Simulation summary

formula & case & functional & remark & onset of the O K-edge absorption (where the cross-section reaches 0.25 Mb) [eV] & centroid of the O K-edge absorption (over 528 to 548 eV) [eV] & peak energy of the O K-edge absorption (1st of 4 peaks) [eV] & peak energy of the O K-edge absorption (2nd of 4 peaks) [eV] & peak energy of the O K-edge absorption (3rd of 4 peaks) [eV] & peak energy of the O K-edge absorption (4th of 4 peaks) [eV] \\
\hline
amorphous phase of InGaZnO₄ (270 K/ps quench) & O atom (neighbours Ga at 1.82 Å (which has 4 O), In at 2.02 Å (6 O), Zn at 2.06 Å (5 O)), quenched structure 3, no defects, broadening of 1 eV, energy axis shifted so the ZnO peak matches experiment & r2SCAN with half a core hole & such values missed their lab check; a learned potential made the glass & 531.85 & 538.83 & 533.4 & 535.1 & 541.5 & 545.0 \\